compound	symmetry	method	energy of formation [eV/atom]
Gd6IrO12	R-3	r²SCAN	-3.15
ScHf5Si4	Amm2, #38	r²SCAN	-0.81